{"formula": "La5CoSn", "sg": "P4/mmm", "case": "Rh(Co), 1/4 substitution", "xc": "BEEF-vdW", "near-Fermi-level density of states (DOS, window half-width ≈ 0.4 eV) [states/eV per atom]": 1.290}